r2SCAN with a full core hole predicts that an O atom (neighbours Zn at 1.84 Å (which has 3 O), In at 2.09 Å (6 O), In at 2.11 Å (6 O); 3.0 Å from the defect) at an O vacancy (charge 0; the missing O was bonded to 1 In, 1 Ga and 2 Zn; nearest metals Ga at 1.7 Å, In at 1.8 Å, Zn at 2.5 Å, Zn at 2.6 Å and Ga at 3.4 Å) in amorphous InGaZnO4 quenched at 270 K/ps (remark: such values missed their lab check; a learned potential made the glass) has an O K-edge absorption onset shift relative to the same atom without the defect of -0.11 eV and an O K-edge NEXAFS centroid shift referenced to the same atom without the defect of -0.10 eV.